BaMg2P2 (space group P-3m1), Rb_Ba, with 11.1% rubidium by DFT-r2SCAN -> a-axis length 4.354 Å, c 7.653 Å, mean dopant-site bond length (CN = 6) 3.337 Å, lattice volume change on a per-atom basis 0.319 %